First-principles data

At the r2SCAN+rVV10 level, C12H11Br2CuN3 [P21] shows a density of states effective mass for electrons of 10 m0, an electron effective density of states (Nc) at 300 K of 8.2e+20 cm^-3, an energy distance to the next-lowest conduction band with the same spin orientation of 0.00 eV, an energy of the opposite-spin conduction band minimum above the CBM of 1.15 eV, a hole effective mass of 3.8 m0 and a hole DOS mass m_dh of 3.1 m0.

At the r²SCAN level, Mn2FePt5 intermetallic [Cmmm] shows a mean Mn Bader volume of 9.8 Å^3, a mean Fe Bader volume of 10.2 Å^3 and a mean Pt Bader volume of 17.6 Å^3.

At the HSE level, Sr6CaSn(BO3)6 [R-3] shows a computed energy gap of 5.88 eV.

According to HSE, Na2BiSbS4 [P2/m] has a computed minimum direct energy gap of 1.93 eV, a computed band-gap energy (incl. SOC) of 1.35 eV and a computed min. direct gap (incl. SOC) of 1.60 eV.